| Crystal | Symmetry | System | Method | Remark | Result |
|---|---|---|---|---|---|
| Ag₂CdSiTeS₃ | No. 8 | - | DD-RSH-CAM with spin-orbit coupling | - | calculated excess of the smallest direct bandgap over the fundamental bandgap at the DD-RSH-CAM level 0.21 eV |
| Y₄Al₂O | No. 139 | (001)-oriented surface | r2SCAN+rVV10 | - | surface energy γ 0.90 J/m² |
| gamma-Ni₂SiO₄ | - | double counting: following, kelvin: 600 | r2SCAN+DMFT at 600 K | - | share of the density of states projected onto magnetic ions at the poorer gap edge in dynamical mean-field theory (0 if there is no gap or a wide band sets it) 55 % |
| Hf₂CuGa₃ | No. 166 | - | DFT (r2SCAN) | - | bulk elastic modulus 137 GPa |
| Pt₃P₂S₈ | No. 164 | - | DFT (r2SCAN) | - | calculated bandgap energy 2.29 eV |
| HoPt₂Si | No. 62 | - | DFT (r2SCAN) | - | density ρ 14.05 g/cm^3; formation energy with respect to competing phases -7 meV per atom; DOS(E_F) 0.36 per eV per atom |
| Zr₅Sb₃O | No. 193 | - | DFT (r2SCAN) | - | calculated bandgap energy 0.00 eV |
| zabuyelite (Li₂CO₃) | - | - | DFT (r2SCAN) | - | shear modulus μ 27 GPa; Young's modulus E 71 GPa |
| Mn₂₃B₆ | No. 225 | - | DFT (r2SCAN) | the magnetic order is undecided | magnetic moment 0.23 μB per atom |
| Bi₂GeS₄ | No. 166 | nitrogen interstitial | the study of a defect (r2SCAN+rVV10, against HSE06's band edges) | - | formation energy of the defect with the Fermi level at mid-gap, under growth conditions that favour it 2.37 eV; ΔE_f of the interstitial (E_F at mid-gap, μ of the pure element) 1.34 eV |
| Gd₄N₂Se₃ | No. 12 | - | r2SCAN (on a learned potential's structures, which DFT didn't relax again where its forces were small, with any size correction from that potential's own relaxations) | here with no correction for the supercell's size | E_m (Cu_i, lowest-barrier path) 0.815 eV |
| TaRh | No. 123 | (100)-oriented surface | DFT (PBEsol) | - | surface energy γ 2.94 J/m² |